Crystal, Functional, Remark, Thermodynamic threshold energy at 0 K [eV]
the gas-phase dissociative electron attachment e⁻ + AuBr3 → AuBr2 + Br⁻, ωB97M-V//ωB97X-D3(BJ), not checked against measurements, -2.39
electron-induced ion-pair dissociation of gaseous Mn(CO)3 into CO⁺ and Mn(CO)2⁻, ωB97M-V//ωB97X-D3(BJ), not checked against measurements; a ground state's spin is unsure; spin-contaminated, 14.40